First-principles data

Crystal	Case	Theory	Remark	Lower bound on log10 of the ratio of uptake rates, Cu(111) to SiOCH, at 250 °C	Upper estimate of log10 of the uptake rate on Cu(111) relative to SiOCH at 250 °C
adsorbate-free Cu(111) against model SiOCH (methylated a-SiO₂, 2.8 Si-bound CH₃ and 1.4 OH per square nanometre)	initial uptake of TaCl5 after the inhibitor butanethiol (100 Pa; a layer with a one-molecule gap in each cell wherever it stays), precursor at 10 Pa	transition-state theory on optB88-vdW//r2SCAN+rVV10 (no better than guessing on published processes)	r2SCAN+rVV10 missed its lab check on sticking probabilities; first steps on ideal surfaces, not a film's selectivity; one patch of a glass that a learned potential made; the limits are for a further step that takes 1 s or no time; the slab may have a lower form; this approach missed its lab check on selectivity	-19.1	-7.9